Simulation summary

monolayer of Ga2Se2Te adopting the α-In2Se3 structure, layer sequence Te–Ga–Se–Ga–Se from top to bottom, reversed form, fourfold metal above, in the cell of the polar form with fourfold metal below / LDA (remark: not checked against measurements) / electrostatic potential difference (top vacuum minus bottom vacuum) 1.392 V